DFT results

1. Zr3SiB5 (Cmcm, no. 63): r2SCAN density ρ 5.68 g/cm³, cohesive energy (E_coh) 6.75 eV atom⁻¹, total density of states (TDOS) at EF 0.188 per eV per atom
2. Al2TeO6 (P4_2/mnm, no. 136): r²SCAN+rVV10 density ρ 5.36 g/cm³, formation energy ΔEcp relative to the most competing phases -130 meV per atom, cohesive energy (E_coh) 5.46 eV atom⁻¹
3. Zr2BeB3 (R-3, no. 148): r2SCAN density ρ 5.65 g/cm³, formation energy ΔEcp relative to the most competing phases 10 meV per atom, cohesive energy (E_coh) 6.49 eV atom⁻¹, total density of states (TDOS) at EF 0.23 per eV per atom
4. K6Pd3Br4Cl8 (Amm2, no. 38): r²SCAN+rVV10 density ρ 3.12 g/cm³, formation energy ΔEcp relative to the most competing phases 1 meV per atom, cohesive energy (E_coh) 3.23 eV atom⁻¹
5. Pb3W2Te7 (P1, no. 1): r²SCAN+rVV10 density ρ 8.48 g/cm³, formation energy ΔEcp relative to the most competing phases 54 meV per atom, cohesive energy (E_coh) 3.88 eV atom⁻¹, total density of states (TDOS) at EF 0.10 per eV per atom
6. Pt2Tl3Sn (Pn-3m, no. 224): r2SCAN density ρ 12.97 g/cm³, formation energy ΔEcp relative to the most competing phases 84 meV per atom, cohesive energy (E_coh) 3.68 eV atom⁻¹, total density of states (TDOS) at EF 0.36 per eV per atom
7. Sc4MgSb4Te (Immm): r²SCAN+rVV10 density ρ 5.34 g/cm³, formation energy ΔEcp relative to the most competing phases 61 meV per atom, cohesive energy (E_coh) 4.29 eV atom⁻¹, total density of states (TDOS) at EF 0.14 per eV per atom
8. HfTaSi (I4/mmm): r2SCAN density ρ 12.11 g/cm³, formation energy ΔEcp relative to the most competing phases 41 meV per atom, cohesive energy (E_coh) 7.03 eV atom⁻¹, total density of states (TDOS) at EF 0.38 per eV per atom
9. LaLuS3 (Pnma): r2SCAN density ρ 5.85 g/cm³, cohesive energy (E_coh) 5.84 eV atom⁻¹
10. GdZr7O15F (P1, no. 1): r2SCAN density ρ 6.05 g/cm³, formation energy ΔEcp relative to the most competing phases 36 meV per atom, cohesive energy (E_coh) 7.39 eV atom⁻¹
11. CsCa3Pt (P2_1/c, no. 14): r2SCAN density ρ 3.06 g/cm³, formation energy ΔEcp relative to the most competing phases 83 meV per atom, cohesive energy (E_coh) 2.96 eV atom⁻¹, total density of states (TDOS) at EF 0.64 per eV per atom
12. BaLa2NiO5 (I4/mcm): r2SCAN density ρ 6.69 g/cm³, formation energy ΔEcp relative to the most competing phases 39 meV per atom, cohesive energy (E_coh) 6.12 eV atom⁻¹
13. PbHf24Si7O64 (P-42m, no. 111): r2SCAN density ρ 9.27 g/cm³, formation energy ΔEcp relative to the most competing phases 68 meV per atom, cohesive energy (E_coh) 7.37 eV atom⁻¹
14. keatite (SiO2) (P4_32_12, no. 96): r2SCAN density ρ 2.45 g/cm³, formation energy ΔEcp relative to the most competing phases 11 meV per atom, cohesive energy (E_coh) 6.46 eV atom⁻¹; vs measured: SiO2 (amorphous, fused quartz fiber): density = 2.2 g/cm³; SiO2 (phase not stated): cohesive energy = 6.25 eV per atom (from heats of formation and atomization)
15. Th3Te (P4/nmm, no. 129): r2SCAN density ρ 10.51 g/cm³, formation energy ΔEcp relative to the most competing phases 115 meV per atom, cohesive energy (E_coh) 5.53 eV atom⁻¹, total density of states (TDOS) at EF 1.20 per eV per atom
16. WRePt2 (Pmm2, no. 25): r2SCAN density ρ 21.02 g/cm³, formation energy ΔEcp relative to the most competing phases 126 meV per atom, cohesive energy (E_coh) 6.90 eV atom⁻¹, total density of states (TDOS) at EF 0.58 per eV per atom
17. ordered ZrGe0.75Si1.25 (I-4m2, no. 119): r2SCAN density ρ 5.78 g/cm³, formation energy ΔEcp relative to the most competing phases 11 meV per atom, cohesive energy (E_coh) 5.46 eV atom⁻¹, total density of states (TDOS) at EF 0.23 per eV per atom
18. Ta16Au3Ge3C8 (Imm2, no. 44): r2SCAN density ρ 14.37 g/cm³, cohesive energy (E_coh) 7.53 eV atom⁻¹, total density of states (TDOS) at EF 0.32 per eV per atom
19. Ba3Ag4 (R-3, no. 148): r²SCAN+rVV10 density ρ 6.35 g/cm³, formation energy ΔEcp relative to the most competing phases 70 meV per atom, cohesive energy (E_coh) 2.94 eV atom⁻¹, total density of states (TDOS) at EF 0.64 per eV per atom
20. Ta7WSi16 (P3_121, no. 152): PBEsol density ρ 9.28 g/cm³, total density of states (TDOS) at EF 0.40 per eV per atom
21. ZrCoGa2Al3 (Cmmm, no. 65): r2SCAN density ρ 5.56 g/cm³, formation energy ΔEcp relative to the most competing phases 28 meV per atom, cohesive energy (E_coh) 4.32 eV atom⁻¹, total density of states (TDOS) at EF 0.28 per eV per atom
22. SrCaSi (Pnma, no. 62): PBEsol density ρ 2.95 g/cm³, formation energy ΔEcp relative to the most competing phases -17 meV per atom
23. CsLiPt8Cd2In13 (P4/nmm): r²SCAN+rVV10 density ρ 10.40 g/cm³, formation energy ΔEcp relative to the most competing phases 18 meV per atom, cohesive energy (E_coh) 4.07 eV atom⁻¹, total density of states (TDOS) at EF 0.35 per eV per atom
24. Nb3Cu2Tl2 (P2/m, no. 10): r2SCAN density ρ 9.82 g/cm³, formation energy ΔEcp relative to the most competing phases 98 meV per atom, cohesive energy (E_coh) 4.38 eV atom⁻¹, total density of states (TDOS) at EF 0.70 per eV per atom